Computed values

formula	symmetry	system	functional	remark	result
HfNb₃Mo₂Ge₄	Amm2, No. 38	-	r2SCAN+rVV10	-	density of states within about 0.2 eV of the Fermi energy 0.520 states/eV per atom
CrCo	P4/mmm, No. 123	-	r²SCAN	-	density of states within about 0.2 eV of the Fermi energy 0.690 states/eV per atom; average band velocity magnitude at EF 4.450 10⁵ m/s
Mo₂Se	P3̄m1, No. 164	-	LDA	-	density of states within about 0.2 eV of the Fermi energy 0.827 states/eV per atom
RuZr₂N	Immm, No. 71	-	AM05	-	density of states within about 0.2 eV of the Fermi energy 0.968 states/eV per atom; average band velocity magnitude at EF 2.513 10⁵ m/s
Nb₆C	P3̄1m, No. 162	same cell size and shape as Zr₆C	HSEsol	-	density of states within about 0.2 eV of the Fermi energy 0.905 states/eV per atom
Pd7Cd	Fm-3m	-	r²SCAN	doubtful	density of states within about 0.2 eV of the Fermi energy 1.510 states/eV per atom
Ni₃Pd₂CuSn₂	Pm, No. 6	-	r²SCAN	-	density of states within about 0.2 eV of the Fermi energy 0.503 states/eV per atom
BaYCu₂Pb₂	P3̄m1, No. 164	-	PBEsol	-	density of states within about 0.2 eV of the Fermi energy 0.458 states/eV per atom